4H-silicon carbide (P6_3mc, no. 186), Al_Si-Al_Si associate, 4H polytype, charge 0, spin 1, on the quasi-cubic site of Si and the quasi-cubic site of Si, about Cs symmetry, nucleus: C with 3 Si at 1.85 to 1.86 Å and 1 Al at 2.00 Å, 3.15 Å from the atom with the most spin, mean of 2 alike; r2SCAN on HSE06 geometries (remark: the ground state is unsure; probably depends on the cell's size; in a test radical the isotropic part was over 25% off the all-electron value); carbon-13 contact hyperfine coupling: 9.75 MHz; ¹³C anisotropic hyperfine parameter b (A∥ = a + 2b): 5.11 MHz
cubic diamond (carbon), Se_C center, charge +1, spin 1/2, about Cs symmetry, nucleus: C with 3 C at 1.52 to 1.53 Å and 1 Se at 1.84 Å, 1.84 Å from the atom with the most spin; PBEsol on HSE06 geometries; carbon-13 contact hyperfine coupling: 66.8 MHz; ¹³C anisotropic hyperfine parameter b (A∥ = a + 2b): 2.32 MHz; atomic spin population (Voronoi partitioning): 0.022 electrons